ordered W0.5Mo0.5S1.5Te0.5 (Pm) by r2SCAN+D3(BJ) -> hole effective mass mh* harmonically averaged over directions 0.890 mₑ